DFT results

## Ba2TiSnO6 (P4/mmm, no. 123), +2% (110) biaxial strain
r²SCAN results
CBM effective mass: 0.39 m_e

## moschelite (HgI), [100] axis strained uniaxially by +0.75%
BLYP+D3(BJ) results
remark: doubtful: the gap is so narrow that the bands may be inverted
CBM effective mass: 0.13 m_e

## Ca2PbSnO6 (I4/m), at 6 GPa
r²SCAN results
CBM effective mass: 0.29 m_e

## ordered Na0.75Li0.25Br (P-43m, no. 215)
GGA-PBEsol results
CBM effective mass: 0.40 m_e

## Cd2Zn3S3Se2 (R3m, no. 160)
WC results
CBM effective mass: 0.13 m_e

## 8H-SiC (P6_3mc, no. 186), +1.5% (0001) biaxial strain
PBE+D3(BJ) results
CBM effective mass: 0.38 m_e
experiment: unstrained SiC (phase not stated): electron mass = 0.6 m_e (mean value)

## ZnAl6SiN8 (Pm, no. 6)
PBE+D3 results
CBM effective mass: 0.29 m_e

## BaSrZr2O6 (Pmm2, no. 25), +0.75% (001) biaxial strain
GGA-PBEsol results
CBM effective mass: 0.52 m_e

## TiSi2C3 (I-4m2)
r²SCAN results
remark: doubtful
CBM effective mass: 0.31 m_e

## Sc3In3GaN7 (R3m, no. 160), +2.25% (0001) biaxial strain
GGA-PBEsol results
CBM effective mass: 0.29 m_e

## Li3PS4 (I-42m), at 5 GPa
r²SCAN results
CBM effective mass: 0.54 m_e

## BeBrCl (Ima2)
PBE+D3(BJ) results
CBM effective mass: 0.44 m_e